DFT results

Al3PAsSb (010) [No. 8], 4.1 Å film; DFT (LDA) (remark: doubtful: it includes the strain energy of another functional's geometry); surface energy 0.7 J/m²
ordered Ga0.5Al0.5N (11-20) [No. 160], 4.7 Å film; PET-OMat-S (machine-learned potential); surface energy 2.1 J/m²